Simulation summary

r2SCAN+SOC run on TaMo2 in Fmmm, (100) surface, 6.3 Å film finished: density of states within about 0.2 eV of the Fermi level = 1.184 states/eV per atom
PET-MAD-S 1.6 (machine-learned potential) run on HfZr2CN2 in Immm, (010) surface, 4.6-Å-thick slab finished: surface energy = 1.81 J/m²
rev-vdW-DF2 run on Ge2Sb2Se5 in P-3m1, sheet, 2 layers finished: theoretical smallest direct gap = 0.236 eV
DFT (LDA) run on ZrTiN in Pmn21, neutral N vacancy, 24-atom cell, from the pure elements finished: formation energy = 5.14 eV
DFT-r2SCAN run on trigonal Te in P3221, (0001) surface, 13.9 Å film finished: surface energy = 0.50 J/m²
DFT-PBEsol run on HfSnO4 in P21/m, (010) surface, 5.2-Å-thick slab finished: electron affinity = 4.20 eV
AM05 run on VMoN2 in P63/mmc, (11-20) surface, 6.9-Å-thick slab finished: density of states within about 0.2 eV of the Fermi level = 0.603 states/eV per atom
DFT-PBE run on Ba2PtAuAs2 in P-6m2, (11-20) surface, 8.8-Å-thick slab finished: theoretical band gap = 0.00 eV
DFT-PBEsol run on CoAgSb2 in P-3m1, (10-10) surface, 3.5-Å-thick slab finished: density of states within about 0.2 eV of the Fermi level = 1.171 states/eV per atom
DFT-PBEsol run on Na3Bi in Fm-3m, Sb replacing Bi, sublattice concentration 1/8 finished: substitution energy = -0.12 eV
DFT-PBEsol run on InGaN2 in R3m (remark: doubtful: it includes the strain energy of another functional's geometry) finished: formation energy = -0.20 eV per atom
HSEsol run on CdI2-type SnSe2, 2D sheet, 1L finished: electron affinity = 5.16 eV; vs measured: SnSe2 (P-3m1): electron affinity 5.18 eV (n-type)